{"formula": "bare Si0.5Ge0.5(100) in the p(2×2) buckled-dimer reconstruction", "case": "B atom (in BF2; bonded to 2 F, and to Ge of the surface) of reacted BF3 (split into BF2 (on Ge) and F (on Si)), θ = 0.82 nm⁻²", "xc": "PBEsol ΔSCF on r²SCAN+rVV10 geometries", "remark": "its lab check passed, but had no case like this; one random arrangement of the alloy; other products may be lower; less sure, as electrons probably drifted into a level that the hole pulls down", "binding energy Eb of the boron 1s level with respect to the vacuum level of the surface without adsorbates (calibrated to one measured line) [eV]": 197.51}
{"formula": "SiO2 layer on the (110) surface of silicon", "case": "added B atom (bonded to 2 O at 1.36 Å and 1 Si at 2.07 Å; 1.0 Å into the amorphous SiO2 from the interface) at a Si dangling bond (backed by two O and one Si) with B in place of the Si (charge 0; 1.0 Å into the amorphous SiO2 from the interface) in a stack", "xc": "HSE06 ΔSCF", "remark": "atoms' shifts narrowly missed their lab check; one small model of the interface", "B 1s BE (vs. Si VBM, calibrated to one measured peak) [eV]": 191.04}
{"formula": "hydroxylated monoclinic HfO2(001), with 7.6 bridging OH per nm²", "case": "B atom (bonded to 3 Cl, and to O of the surface) of intact adsorbed BCl3, coverage 0.95 per nm²", "xc": "HSE06 ΔSCF on r²SCAN+rVV10 geometries", "remark": "its lab check passed, but had no case like this", "binding energy Eb of the boron 1s level with respect to the vacuum level of the surface without adsorbates (calibrated to one measured line) [eV]": 197.94}
{"formula": "bare β-Si3N4(0001)", "case": "B atom (bonded to 4 H and B; 2.9 Å above the adsorbate-free surface's top heavy atom) of intact adsorbed B2H6, coverage 0.67 per nm²", "xc": "PBEsol ΔSCF on r²SCAN+rVV10 geometries", "remark": "its lab check passed, but had no case like this; the surface is metastable, as it has a lower form; at best metastable, as a reacted form is lower", "binding energy Eb of the boron 1s level with respect to the vacuum level of the surface without adsorbates (calibrated to one measured line) [eV]": 196.15}
{"formula": "bare Mo(110)", "case": "B atom (in B2H5; bonded to 4 H and B) of the adsorbed product of the step B2H6 → H* + B2H5* (B2H6 dissociates at its B-H bond), coverage 0.89 per nm²", "xc": "r²SCAN ΔSCF on r²SCAN+rVV10 geometries", "remark": "its lab check passed, but had no case like this; the product may have lower forms", "binding energy of the B 1s photoemission line (zero at the Fermi level, calibrated using one measured line) [eV]": 188.56}
{"formula": "Ru(0001) fully covered with fcc-site H", "case": "B atom (bonded to 4 H, and to 3 Ru of the surface) of intact adsorbed BH3, θ = 0.99 nm⁻²", "xc": "PBEsol ΔSCF on r²SCAN+rVV10 geometries", "remark": "its lab check passed, but had no case like this; a bond of the surface opens", "binding energy of the B 1s photoemission line (zero at the Fermi level, calibrated using one measured line) [eV]": 189.40}
{"formula": "hydroxylated (-111) surface of monoclinic ZrO2 with 4.5 bridging OH groups per nm²", "case": "B atom (bonded to 3 F, and to O of the surface) of intact adsorbed BF3, θ = 0.75 nm⁻²", "xc": "r²SCAN ΔSCF on r²SCAN+rVV10 geometries", "remark": "its lab check passed, but had no case like this; a bond of the surface opens", "binding energy Eb of the boron 1s level with respect to the vacuum level of the surface without adsorbates (calibrated to one measured line) [eV]": 199.07}
{"formula": "clean TiN(100) surface", "case": "B atom (bonded to 3 H, and to N and 2 Ti of the surface) of intact adsorbed BH3, θ = 0.86 nm⁻²", "xc": "r²SCAN ΔSCF on r²SCAN+rVV10 geometries", "remark": "its lab check passed, but had no case like this", "binding energy of the B 1s photoemission line (zero at the Fermi level, calibrated using one measured line) [eV]": 190.03}